First-principles data

substitutional Cl on the Se sublattice next to an adjacent V_Se in the same Se sublayer of unsupported monolayer 2H-MoSe2 | HSE06 hybrid DFT | thermodynamically stable charge state with the Fermi level at mid-gap: 0.00 e | largest stable q (signed): 1 e | most negative thermodynamically stable charge: -1 e
near-surface diffusion of atomic H into the Mo(111) slab, the most weakly bound atom of an adsorbed layer of 9.7 H atoms/nm² (5 per cell), with the others left on the surface, from its most stable site up to 2.15 Å deep to that 2.15 to 4.3 Å deep | BEEF-vdW on rescaled rev-vdW-DF2 geometries (remark: not checked against measurements) | energy barrier for the entire pathway, neglecting zero-point vibrational energy: 0.17 eV